DFT results

| formula | space group | system | functional | remark | specific surface energy [J/m2] | experiment |
|---|---|---|---|---|---|---|
| Na2CdPb | F-43m, no. 216 | (110) face, 8.0 Å thick | r2SCAN+SOC | doubtful: it includes the strain energy of another functional's geometry | 0.4 | - |
| WSiC2 | P63mc | (11-20) surface, 6.2 Å film | DFT-PBEsol | - | 2.2 | - |
| TiTaSiGe | Pmmn, no. 59 | (100) face, 3.6 Å thick | MACE-MPA-0 (machine-learned potential) | - | 1.7 | - |
| CuGaTe2 | R-3m, no. 166 | (11-20) face, 4.0 Å thick | PET-OMat-S (machine-learned potential) | - | 0.1 | - |
| ZrTiNbN3 | Imm2 | (010) surface, 8.9 Å film | DFT-PBEsol | doubtful: it includes the strain energy of another functional's geometry | 1.6 | - |
| fcc Pd | - | (001) face, 5.9 Å thick | DFT-PBE | doubtful: it includes the strain energy of another functional's geometry | 1.7 | Pd (fcc, Fm-3m): mean surface energy 2.1 J/m² |
| Ni2Cu3 | Immm, no. 71 | (001) face, 6.3 Å thick | EAM (force field) | - | 2.9 | - |
| R-Nb2O5 | - | (110) face, 7.3 Å thick | LAK | doubtful: it includes the strain energy of another functional's geometry | 0.7 | - |
| HfTiCSi | Pmn2_1, no. 31 | (100) face, 4.6 Å thick | DFT-PBEsol | - | 2.3 | - |
| Si2CGe | P3m1, no. 156 | (11-20) face, 5.2 Å thick | optB88-vdW | doubtful: it includes the strain energy of another functional's geometry | 1.2 | - |
| corundum-type In2O3 | - | (0001) face, 4.9 Å thick | rVV10 | doubtful: it includes the strain energy of another functional's geometry | 1.4 | - |
| In2AlSb3 | I-4m2 | (100) surface, 6.8 Å film | MACE-MPA-0 (machine-learned potential) | - | 0.4 | - |
| Ga5AsSb4 | I-4, no. 82 | (100) face, 4.8 Å thick | DFT-PBEsol | - | 0.8 | - |
| HfTi2 | C2/m, no. 12 | (110) face, 11.5 Å thick | PET-OMat-S (machine-learned potential) | - | 1.8 | - |
| Fe5Co2Ni3 | P2/m | (110) surface, 4.3 Å film | PET-OMat-S (machine-learned potential) | - | 2.3 | - |
| InGa2N3 | Imm2, no. 44 | (010) face, 15.0 Å thick | DFT-PBE | - | 1.6 | - |